DFT results

At the revTPSS level, trigonal MoAlGe (P3_212, no. 153) shows a DOS near EF (about ±0.4 eV) of 0.473 states/eV per atom. According to GGA-PBEsol, the (001) surface of orthorhombic KFeCl3 (Pnma, no. 62) (slab thickness = 21.3 Å) has an average nearest-neighbour interatomic distance of 2.539 Å, a geometric slab thickness excluding atomic radii of 19.99 Å and a shortest interatomic distance of 2.315 Å.